Calculated properties

DFT-PBE predicts that ZnCa2N2 (I4/mmm) (+2.4% uniaxial strain along [110], other dimensions held) has a strain energy of 3.641 meV per atom and a uniaxial stress (+ tensile, − compressive) of 2.864 GPa.

DFT-PBE gives CdPb2SeTe2 (I4mm) (+1% biaxial strain in the (001) plane) a strain energy of 1.732 meV per atom and an average of the two in-plane principal stresses (tension taken as positive) of 0.930 GPa.